Simulation summary

formula	space group	theory	rigidity modulus [GPa]	Young's modulus E [GPa]
Sc2BiP	P63/mmc	r2SCAN	40	103
Si4 Y3	Cmcm	r2SCAN	58	141